LC-ωPBE-D3(BJ)/SMD//B3LYP-D4 run on aqueous-phase scission of the indium–antimony bond in InCl2(H2O)-SbH2 (a molecular model for InSb) by the OH⁻ ion, 3 further explicit waters, etchant at 1 mol/L, an alternative to the lowest path found, hydrolysis (remark: this method missed its lab check; the metal has fewer neighbors than in many solids, so may react far more easily than its film; the metal may hold too few waters; ωB97M-V's barriers on metals are below measured ones) finished: overall free-energy barrier ΔG‡ (25 °C, largest climb from the reactants or any earlier minimum) = 135.8 kJ/mol
ωB97M-V/SMD//B3LYP-D4 run on aqueous cleavage of the Si-O bond of Si(OSiH3)2(CH3)-OSiH3 (a cluster model of a low-k organosilicate) by NH2OH (by its O), 3 additional explicit water molecules, 1 M etchant, associative mechanism (remark: this method missed its lab check) finished: overall free-energy barrier ΔG‡ (25 °C, largest climb from the reactants or any earlier minimum) = 97.9 kJ/mol, log10 of the Eyring rate constant per bond (s⁻¹) at 25 °C and 1 M etchant = -4.4, decimal logarithm of the second-order Eyring rate coefficient per bond in dm³ mol⁻¹ s⁻¹ at 25 °C and infinite dilution = -4.4
ωB97M-V/C-PCM//B3LYP-D4 run on rupture of the Si–N linkage of Si(OH)2F–NHSiH3 (a molecular model of silicon nitride) on reaction with the F⁻ ion in water, 3 additional explicit water molecules, 1 M etchant, associative mechanism (remark: this method missed its lab check; ωB97M-V's Si-N barriers are far below those from measured etch rates) finished: overall free-energy barrier ΔG‡ (25 °C, largest climb from the reactants or any earlier minimum) = 58.7 kJ/mol, log10 of the Eyring rate constant per bond (s⁻¹) at 25 °C and 1 M etchant = 2.5
ωB97M-V/SMD//B3LYP-D4 run on breaking of the V-O bond in a cluster model of V2O5, VO(OH)2-OVO(OH)2, on reaction with H3PO4 in the aqueous phase, 3 additional explicit waters, etchant concentration 1 mol L⁻¹, via initial coordination of the entering ligand to the metal, not the lowest route located (remark: this method missed its lab check; the metal has fewer neighbors than in many solids, so may react far more easily than its film; the metal may hold too few waters; ωB97M-V's barriers on metals are below measured ones; forms with a further bridge, which can be much lower, were left out) finished: overall free-energy barrier ΔG‡ (25 °C, largest climb from the reactants or any earlier minimum) = 51.6 kJ/mol
PBE0-D3(BJ)/SMD//B3LYP-D4 run on Si-N cleavage reaction in the SiN_x wet etch by aqueous H3PO4 (model cluster Si(NH2)2F-N(SiH3)2), 3 additional explicit water molecules, 1 M etchant, associative mechanism (remark: this method missed its lab check; probably overstates the barrier, as another protonated group would leave first; ωB97M-V's Si-N barriers are far below those from measured etch rates) finished: overall free-energy barrier ΔG‡ (25 °C, largest climb from the reactants or any earlier minimum) = 41.0 kJ/mol, log10 of the Eyring rate constant per bond (s⁻¹) at 25 °C and 1 M etchant = 5.6
r²SCAN-D4/SMD//B3LYP-D4 run on the aqueous cleavage of the Zr-O bond of ZrF3-OZr(OH)3 (a cluster model of ZrO2) by HF with H3O⁺, 3 further explicit waters, etchant at 1 mol/L, its parts already together, a second alternative to the lowest path found, a path on which the metal first binds the new group (remark: this method missed its lab check; the metal has fewer neighbors than in many solids, so may react far more easily than its film; the metal may hold too few waters; ωB97M-V's barriers on metals are below measured ones; forms with a further bridge, which can be much lower, were left out) finished: overall free-energy barrier ΔG‡ (25 °C, largest climb from the reactants or any earlier minimum) = 59.9 kJ/mol
DLPNO-CCSD(T)/CBS//B3LYP-D4 plus ωB97M-V/SMD solvation run on aqueous oxidation of the Si-H bond of Si(BH3⁻)(SiH3)(OH)-H (a cluster model of silicon with boron) by HO2⁻, stepwise oxidation mechanism, 3 additional explicit waters, etchant concentration 1 mol/L (remark: this method missed its lab check; continuum solvation is poor at so high a charge) finished: overall free-energy barrier ΔG‡ (25 °C, largest climb from the reactants or any earlier minimum) = 85.0 kJ/mol, log10 of the Eyring rate constant per bond (s⁻¹) at 25 °C and 1 M etchant = -2.1
PBE0-D3(BJ)/SMD//B3LYP-D4 run on the aqueous cleavage of the Si-N bond of SiF3-NHSiH3 (a cluster model of silicon nitride) by water (helped by NH3), 3 further explicit waters, etchant at 1 mol/L, associative path (remark: this method missed its lab check; ωB97M-V's Si-N barriers are far below those from measured etch rates) finished: overall free-energy barrier ΔG‡ (25 °C, largest climb from the reactants or any earlier minimum) = 28.3 kJ/mol, log10 of the Eyring rate constant per bond (s⁻¹) at 25 °C and 1 M etchant = 7.8
ωB97M-V/SMD//B3LYP-D4 run on rupture of the Si–O bond of SiF3-OSi(NH2)3 (a model cluster for silicon oxynitride) by a water molecule with the aid of H3PO4 in aqueous solution, 3 additional explicit water molecules, 1 M etchant, associative mechanism (remark: this method missed its lab check) finished: overall free-energy barrier ΔG‡ (25 °C, largest climb from the reactants or any earlier minimum) = 33.7 kJ/mol, log10 of the Eyring rate constant per bond (s⁻¹) at 25 °C and 1 M etchant = 6.9
LC-ωPBE-D3(BJ)/SMD//B3LYP-D4 run on hydrolytic scission by liquid water of the phosphorus–oxygen bond in PO(OH)2-OSi(OH)3 (a cluster representing phosphorus-doped silica glass), neat H₂O, 3 added explicit H₂O, direct route other than the lowest-lying one located, no intermediate adduct (remark: this method missed its lab check) finished: overall free-energy barrier ΔG‡ (25 °C, largest climb from the reactants or any earlier minimum) = 159.3 kJ/mol
r²SCAN-D4/SMD//B3LYP-D4 run on Si–Si bond rupture in aqueous medium with HF2⁻ as the etching species (silicon represented by the cluster SiH2F–SiH3), 3 additional explicit water molecules, 1 M etchant, associative pathway, not the lowest path found (remark: this method missed its lab check; rough, as a constrained structure stands in for a saddle) finished: overall free-energy barrier ΔG‡ (25 °C, largest climb from the reactants or any earlier minimum) = 60.8 kJ/mol
r²SCAN-D4/SMD//B3LYP-D4 run on water attack in the aqueous phase that breaks the Si–Si bond of SiHF-Si on a (100)-type edge of a ten-atom silicon cage passivated with hydrogen, microsolvated by 3 additional waters, in pure water, associative channel (remark: this method missed its lab check) finished: overall free-energy barrier ΔG‡ (25 °C, largest climb from the reactants or any earlier minimum) = 71.6 kJ/mol, decadic logarithm of the Eyring–Polanyi rate per bond in s⁻¹ at 25 °C in neat water = 0.3
LC-ωPBE-D3(BJ)/SMD//B3LYP-D4 run on the aqueous cleavage of the P-O bond of PO(OH)2-OPO(OH)2 (a cluster model of phosphosilicate glass) by OH⁻, 3 further explicit waters, etchant at 1 mol/L, dissociative path (remark: this method missed its lab check) finished: overall free-energy barrier ΔG‡ (25 °C, largest climb from the reactants or any earlier minimum) = 125.8 kJ/mol, log10 of the Eyring rate constant per bond (s⁻¹) at 25 °C and 1 M etchant = -9.3
ωB97M-V/C-PCM//B3LYP-D4 run on aqueous cleavage of the Si-O bond of Si(OPO(OH)2)(OSiH3)2-OSiH3 (a cluster model of SiO2) by OH⁻, 3 additional explicit water molecules, 1 M etchant, associative mechanism (remark: this method missed its lab check) finished: overall free-energy barrier ΔG‡ (25 °C, largest climb from the reactants or any earlier minimum) = 39.4 kJ/mol, log10 of the Eyring rate constant per bond (s⁻¹) at 25 °C and 1 M etchant = 5.9
LC-ωPBE-D3(BJ)/SMD//B3LYP-D4 run on wet chemical oxidation of the Ge-Si bond in SiGe (cluster model GeH(GeH3)(SiH3)-SiH3) by aqueous H2O2, microsolvated by 3 additional waters, etchant at 1 mol L⁻¹, alternative to the lowest-energy path found, oxidation in a single step (remark: this method missed its lab check; ωB97M-V's barriers for Ge and SiGe are far above those from measured etch rates) finished: overall free-energy barrier ΔG‡ (25 °C, largest climb from the reactants or any earlier minimum) = 159.7 kJ/mol
DLPNO-CCSD(T)/CBS//B3LYP-D4 plus ωB97M-V/SMD solvation run on the aqueous cleavage of the Si-Sn bond of SiF3-SnH3 (a cluster model of SiGeSn) by HF, 3 further explicit waters, etchant at 1 mol/L, associative path (remark: this method missed its lab check) finished: overall free-energy barrier ΔG‡ (25 °C, largest climb from the reactants or any earlier minimum) = 64.0 kJ/mol, log10 of the Eyring rate constant per bond (s⁻¹) at 25 °C and 1 M etchant = 1.6
ωB97M-V/SMD//B3LYP-D4 run on aqueous cleavage of the Ga-O bond of Ga(OH)2(H2O)-OIn(OH)2(H2O) (a cluster model of an oxide of In, Ga, Zn or Sn, such as IGZO or ITO) by F⁻, 1 M etchant, 3 more waters treated explicitly, bond from the metal to the incoming group forms first (remark: this method missed its lab check; the metal has fewer neighbors than in many solids, so may react far more easily than its film; the metal may hold too few waters; ωB97M-V's barriers on metals are below measured ones; forms with a further bridge, which can be much lower, were left out) finished: overall free-energy barrier ΔG‡ (25 °C, largest climb from the reactants or any earlier minimum) = 26.0 kJ/mol, log10 of the Eyring rate constant per bond (s⁻¹) at 25 °C and 1 M etchant = 8.2
LC-ωPBE-D3(BJ)/SMD//B3LYP-D4 run on reaction in which HF, acting with the H3O⁺ cation, splits the Ti–O bond of Ti(OH)3–OSi(OH)3 (a cluster model of titanium silicate) in water, microsolvated by 3 additional H2O, c(preassociated etchant) = 1 mol/L, entering ligand first adds to the metal center (remark: this method missed its lab check; the metal has fewer neighbors than in many solids, so may react far more easily than its film; the metal may hold too few waters; ωB97M-V's barriers on metals are below measured ones; forms with a further bridge, which can be much lower, were left out) finished: overall free-energy barrier ΔG‡ (25 °C, largest climb from the reactants or any earlier minimum) = 35.9 kJ/mol, log₁₀(k_TST/s⁻¹) per bond (25 °C, [preassociated etchant] = 1 M) = 6.5
DLPNO-CCSD(T)/CBS//B3LYP-D4 plus ωB97M-V/SMD solvation run on H3O⁺-promoted hydrolysis of the Si–N bond of the Si3N4 model cluster Si(NH2)2F-NHSiH3 in water, no further explicit waters, etchant at 1 mol/L, associative path (remark: this method missed its lab check; probably overstates the barrier, as another protonated group would leave first; a lower path may exist; with so few waters the separated reactants lie too high, so the etchant seems too reactive; ωB97M-V's Si-N barriers are far below those from measured etch rates) finished: overall free-energy barrier ΔG‡ (25 °C, largest climb from the reactants or any earlier minimum) = 137.2 kJ/mol, log10 of the Eyring rate constant per bond (s⁻¹) at 25 °C and 1 M etchant = -11.2
PBE0-D3(BJ)/SMD//B3LYP-D4 run on HF-induced splitting of GeCl2(OH)-OGeH3 (GeO2 model cluster) at its Ge–O bond with H3O⁺ as co-reactant under aqueous conditions, associative mechanism, 3 additional explicit waters, preformed etchant complex at 1 mol/L (remark: this method missed its lab check) finished: overall free-energy barrier ΔG‡ (25 °C, largest climb from the reactants or any earlier minimum) = 45.2 kJ/mol, log₁₀(k_TST/s⁻¹) per bond (25 °C, [preassociated etchant] = 1 M) = 4.9
r²SCAN-D4/SMD//B3LYP-D4 run on aqueous-phase peracetic acid oxidation of the Si-Ge bond in a Si(GeH3)2(OH)-GeH3 cluster representing SiGe, microsolvated by 3 additional waters, etchant at 1 mol L⁻¹, alternative to the lowest-energy path found, oxidation in a single step (remark: this method missed its lab check; ωB97M-V's barriers for Ge and SiGe are far above those from measured etch rates) finished: overall free-energy barrier ΔG‡ (25 °C, largest climb from the reactants or any earlier minimum) = 59.5 kJ/mol
ωB97M-V/SMD//B3LYP-D4 run on the aqueous cleavage of the Si-O bond of Si(OSiH3)2(OH)-OSiH3 (a cluster model of SiO2) by water (helped by H2SO4), 3 further explicit waters, etchant at 1 mol/L, its parts already together, an alternative to the lowest path found, associative path (remark: this method missed its lab check) finished: overall free-energy barrier ΔG‡ (25 °C, largest climb from the reactants or any earlier minimum) = 78.2 kJ/mol
ωB97M-V/SMD//B3LYP-D4 run on the aqueous cleavage of the P-O bond of PO(OH)2-OSi(OH)3 (a cluster model of phosphosilicate glass) by OH⁻, 3 further explicit waters, etchant at 1 mol/L, direct path with no adduct (remark: this method missed its lab check) finished: overall free-energy barrier ΔG‡ (25 °C, largest climb from the reactants or any earlier minimum) = 125.9 kJ/mol, log10 of the Eyring rate constant per bond (s⁻¹) at 25 °C and 1 M etchant = -9.3, decimal logarithm of the second-order Eyring rate coefficient per bond in dm³ mol⁻¹ s⁻¹ at 25 °C and infinite dilution = 7.3
PBE0-D3(BJ)/SMD//B3LYP-D4 run on aqueous cleavage of the Si-O bond of SiH(OSiH3)2-OSiH3 (a cluster model of hydrogen silsesquioxane) by acid hydrolysis with H3O⁺, 3 additional explicit water molecules, 1 M etchant, associative mechanism (remark: this method missed its lab check; probably too high, as the hydronium must stay beside the bond) finished: overall free-energy barrier ΔG‡ (25 °C, largest climb from the reactants or any earlier minimum) = 89.0 kJ/mol, log10 of the Eyring rate constant per bond (s⁻¹) at 25 °C and 1 M etchant = -2.8